Calculated properties

MACE-MPA-0 (machine-learned potential) predicts that Y2BiO2 (I4/mmm) (+2.4% strain applied along the [100] axis) has a volume per atom of 20.7 A^3/atom.